An O atom (bonded to 2 In and 1 Ga; 3.10 Å from the defect) at an O vacancy (charge 0; the missing O was bonded to 1 In, 1 Ga and 1 Zn; nearest metals Zn at 1.3 Å, Ga at 2.0 Å, In at 2.4 Å, Ga at 3.2 Å and Ga at 3.5 Å) in a-InGaZnO4 obtained at a quenching rate of 270 K ps⁻¹ was studied in r²SCAN (remark: not checked against measurements; a learned potential made the glass; with the core hole its sign may differ), where its O 1s BE shift (initial state only) vs. mean O BE of the defect-free film equals -0.07 eV and its defect-induced initial-state shift in the O 1s binding energy of the same atom equals 0.17 eV.